GeS2 (Fdd2, orthorhombic), Fe replacing Ge (Fe_Ge) (site 1 of 2), site fraction 1/12 / HSE06 / length of lattice vector a 10.63 angstrom / b lattice parameter 22.86 angstrom / unit cell dimension c 8.643 angstrom / average of the 4 shortest interatomic distances from the doping site 2.251 angstrom / ΔV/V (per-atom volumes) 1.074 %